First-principles data

palladium trifluoride in R3̄, no. 148
functional: HSE06
magnetic moment: 0.2 Bohr magnetons per atom
measured: saturation moment per atom = 0.225 μB (LiSbF6 type, 4.2 K, magnetization vs 1/H)

Rb₂Tl₈S₅ in I422, no. 97
functional: r2SCAN
r2SCAN electronic dielectric constant: 9.90